Calculated properties

crystal & case & functional & remark & core-level Hf 4f7/2 binding energy (from the vacuum level of the adsorbate-free surface, calibrated to one measured line) [eV] \\
\hline
hydroxylated monoclinic HfO2(001), with 7.6 bridging OH per nm² & Hf atom (in C6H16HfN2; bonded to 2 N, and to 3 O of the surface) of the adsorbed product of the step O-H* + O-Hf(NEtMe)3* → (O)2Hf(NEtMe)2* + HNEtMe (earlier: Hf(NEtMe)4 binds at O-H and loses NEtMe as HNEtMe), coverage 0.95 per nm² & PBEsol ΔSCF on r²SCAN+rVV10 geometries & its lab check passed, but had no case like this; its calibration, in a metal, may not carry over; the product may have lower forms; less sure for a transition metal in a compound & 20.52 \\